Compound, System, Method, Remark, Result
amorphous InGaZnO4 cooled from the melt at 270 K/ps, "O atom (bonded to 2 In and 1 Ga at 1.84 to 2.13 Å), defect-free, melt-quenched sample 8", r²SCAN with semicore states, such values missed their lab check; a learned potential made the glass, C_Q(¹⁷O) 5.09 MHz
amorphous In-Ga-Zn oxide (In:Ga:Zn = 5:1:3), "O atom (bonded to 3 In and 1 Zn; 3.82 Å from the defect) at interstitial H (charge -1; as a hydroxyl; nearest metals In at 2.4 Å, In at 2.6 Å, In at 2.6 Å, Ga at 2.7 Å and In at 3.0 Å)", HSE06 on r²SCAN geometries, "such values missed their lab check; a learned potential made the glass; the structure isn't a minimum in HSE06; it may ionize in a larger cell; metals trap two of the electrons, and in HSE06 such forms are almost never as stable as charge +1", C_Q(¹⁷O) -1.79 MHz
amorphous In-Ga-Zn oxide (In:Ga:Zn = 1:2:1), "O atom (bonded to 1 In, 1 Ga and 1 Zn; 2.98 Å from the defect) at an O vacancy holding one H (charge -1; as H on metal; the missing O was bonded to 1 In, 2 Ga and 1 Zn; nearest metals Ga at 1.6 Å, In at 1.8 Å, Ga at 2.1 Å, Zn at 2.6 Å and Zn at 3.6 Å)", r2SCAN, "such values missed their lab check; a learned potential made the glass; metals trap two of the electrons, and in HSE06 such forms are almost never as stable as charge +1", C_Q(¹⁷O) 4.79 MHz; asymmetry η_Q of the quadrupole coupling tensor 0.79
non-crystalline Ga2O3, "O atom (bonded to 3 Ga; 2.41 Å from the defect) at interstitial H (charge -1; as H on metal; nearest metals Ga at 1.6 Å, Ga at 2.3 Å, Ga at 2.6 Å, Ga at 2.7 Å and Ga at 3.1 Å)", r2SCAN, such values missed their lab check; a learned potential made the glass; usually not the lowest form at this charge; includes a lasting rearrangement of the glass, C_Q(¹⁷O) 6.38 MHz; asymmetry η_Q of the quadrupole coupling tensor 0.20
amorphous phase of In-Ga-Zn-O with 1:3:2 cation stoichiometry, "O atom (bonded to 1 In and 2 Ga at 1.93 to 2.10 Å), defect-free, melt-quenched sample 1", LAK on r²SCAN geometries, such values missed their lab check; a learned potential made the glass, C_Q(¹⁷O) 4.14 MHz
amorphous phase of In-Ga-Zn-O with 2:1:2 cation stoichiometry, "O atom (bonded to 1 In, 1 Ga and 2 Zn at 1.98 to 2.21 Å), defect-free, melt-quenched sample 3", LAK on r²SCAN geometries, such values missed their lab check; a learned potential made the glass, C_Q(¹⁷O) 1.56 MHz
amorphous phase of In-Ga-Zn-O with 4:2:3 cation stoichiometry, "O atom (bonded to 1 In and 2 Ga; 2.58 Å from the defect) at interstitial H (charge +1; as a hydroxyl; nearest metals Ga at 2.5 Å, In at 2.5 Å, In at 2.6 Å, Ga at 2.7 Å and In at 2.8 Å)", HSE06 on r²SCAN geometries, such values missed their lab check; a learned potential made the glass, C_Q(¹⁷O) 4.94 MHz
amorphous phase of In-Ga-Zn-O with 2:1:1 cation stoichiometry, "O atom (bonded to 3 In and 1 Ga; 2.72 Å from the defect) at an O vacancy (charge 0; the missing O was bonded to 1 In and 2 Ga; nearest metals Ga at 1.6 Å, Ga at 1.6 Å, In at 2.1 Å, Zn at 3.2 Å and In at 3.2 Å)", LAK on r²SCAN geometries, such values missed their lab check; a learned potential made the glass, C_Q(¹⁷O) -2.33 MHz